Crystal; Space group; Theory; Lowest zone-center optical phonon frequency (negative if imaginary) [cm⁻¹]
NiCO₃ (nickel carbonate); R3̄c; MACE-MPA-0 (machine-learned potential); 206.2